Compound; Space group; Method; Result
RbTl2ScF6; Fm-3m; r2SCAN+rVV10; net moment 0.00 μB/atom
Co2AuBe2; I4/mmm; DFT-r2SCAN; energy of formation -0.10 eV/atom